Simulation summary

the gas-phase dissociation MoO2MeCl⁻ → Mo(O)MeCl⁻ + O by ωB97M-V//ωB97X-D3(BJ) (remark: not checked against measurements; unsure, as CCSD(T) disagrees) → 0 K dissociation energy 6.80 eV